DFT results

an SnS-type monolayer of SnS, at +2% strain along the armchair axis with the other axis held, in a form that is relaxed from a start with the two planes slid opposite ways, and the metals close together between the chalcogens, on the polar form's lattice / LDA (remark: not checked against measurements) / ΔE vs. the polar structure: 422.87 meV per 4-atom cell
an SnS-type monolayer of SnSiSSe (Si and Se above, Sn and S below), in a form with no polar shift, on the polar form's lattice / LDA (remark: not checked against measurements) / ΔE vs. the polar structure: 61.40 meV per 4-atom cell